First-principles data

Crystal  Space group  Case  Method  Remark  Result
rhombohedral BiHg2Cl  R3m, rhombohedral  -  PBE  -  cell parameter a 4.970 Å; c-axis lattice parameter 21.46 Å; theoretical density 7.004 g cm⁻³; mean nearest-neighbour (NN) spacing 2.889 Å
Ge2Au2Te5  P-3m1  -  SCAN  doubtful  DOS near E_F (about ±0.2 eV) 0.380 states/eV per atom
CuAu-ordered GaSb0.5As0.5  -  (100) plane strained biaxially by -1.6%  PBEsol  -  strain energy per atom 5.290 meV/atom; average of the two in-plane principal stresses (tension taken as positive) -2.050 GPa
trigonal Al4GaInN6  P3m1, trigonal  -  PBE  -  calculated electronic band gap 1.53 eV